DFT results

a single Mo adatom on Mo(110) with Pb in a quarter of its top layer was studied in r2SCAN+rVV10 (remark: the adatom is metastable, as it's lower once it enters or rearranges the surface; the added element's arrangement is assumed), where its nearest-neighbour distance to Mo at the preferred adsorption site equals 2.43 Å, its adatom z coordinate at its ground-state site, with the clean surface's topmost atom at z = 0 equals 1.00 Å, its Bader charge q in the most favorable site equals -0.05 e and its abs(μ_spin) on the adatom (Hirshfeld, lowest site) equals 0.00 μ_B.